Calculations on the trigonal LN (112̄0) surface (film 10.3 angstroms in thickness) with PBE yield an electron affinity of 3.79 eV. Measurements on LiNbO3 (R3c) find an electron affinity of 1.5 eV.

Calculations on the Ga₂AlAs₃ (010) surface (Imm2) (film 18.1 angstroms in thickness) with r2SCAN yield an electron affinity of 4.20 eV.

With PBE, we obtain for the ordered CdS₀.₂Se₀.₈ (100) surface (Imm2) (film 4.3 angstroms in thickness) an electron affinity of 3.88 eV.

Calculations on a (001)-oriented surface of indium monochloride (InCl) (Cmcm) (film 11.3 angstroms in thickness) with PBE yield an electron affinity of 3.22 eV.

Calculations on the CdMnS₂ (100) surface (Pmn2₁) (film 6.1 angstroms in thickness) with PBEsol yield an electron affinity of 4.28 eV.

With PBE, we obtain for the orthorhombic zinc germanium dinitride (100) surface (Pna2₁) (film 8.2 angstroms in thickness) an electron affinity of 4.30 eV.

With PBE, we obtain for the ordered Ga₀.₆Al₀.₄As (100) surface (Imm2) (film 4.1 angstroms in thickness) an electron affinity of 3.63 eV.

Calculations on the (001) surface of TiO2(B) (C2/m) (12.7 Å film) with LAK yield an electron affinity of 4.28 eV. Measurements on TiO2 (rutile, P42/mnm) find an electron affinity of 4 eV.

With HSE06@PBE, we obtain for a sheet of tetragonal BiOBr (P4/nmm) (1 layer) an electron affinity of 4.52 eV.

Calculations on a nanosheet of ordered W₀.₅Mo₀.₅Te₂ (Cm) (3 layers thick) with LDA (remark: doubtful) yield an electron affinity of 4.08 eV.

Calculations on the (001) surface of scheelite-type PbWO4 (I41/a) (11.9 Å film) with HSE06@PBE yield an electron affinity of 3.60 eV.

With LDA, we obtain for the phenacite-type germanium(IV) nitride (0001) surface (film 4.6 angstroms in thickness) an electron affinity of 6.02 eV.

With r2SCAN+D3(BJ), we obtain for a nanosheet of 1T-SnSSe (5 layers thick) (remark: doubtful) an electron affinity of 6.16 eV.

With PBEsol, we obtain for the Ga₂CS (112̄0) surface (R3m) (film 10.5 angstroms in thickness) an electron affinity of 4.11 eV.

With r2SCAN, we obtain for a (110)-oriented surface of cadmium(II) telluride (CdTe) (film 18.4 angstroms in thickness) an electron affinity of 3.86 eV. As measured, CdTe (zinc blende, F-43m) has an electron affinity of 4.28 eV (300 K).

With PBE+D3(BJ), we obtain for a sheet of W2MoS5Se (Cm) (1 layer) (remark: doubtful) an electron affinity of 3.71 eV.

With vdW-DF2, we obtain for the ordered AlP₀.₄As₀.₆ (112̄0) surface (R3m) (film 4.0 angstroms in thickness) an electron affinity of 3.52 eV.

Calculations on the (001) surface of tetragonal BaO2 (I4/mmm) (13.5 Å film) with PBEsol yield an electron affinity of 2.30 eV.

With PBE0@PBE, we obtain for the CdHgZnS₃ (010) surface (Imm2) (film 5.9 angstroms in thickness) an electron affinity of 3.52 eV.

With PBEsol, we obtain for a nanosheet of WMo₂S₄Te₂ an electron affinity of 3.75 eV.

With LAK, we obtain for the NbVO₅ (010) surface (Cm) (film 9.3 angstroms in thickness) an electron affinity of 4.94 eV.

With LDA, we obtain for a sheet of CrSiTe3 (R-3) (2 layers) an electron affinity of 4.71 eV.

With optB88-vdW, we obtain for the SrZrBi₂ (112̄0) surface (R3̄m) (film 8.6 angstroms in thickness) an electron affinity of 3.85 eV.

Calculations on the tetragonal lithium indate (100) surface (film 8.7 angstroms in thickness) with PBE+rVV10L yield an electron affinity of 3.62 eV.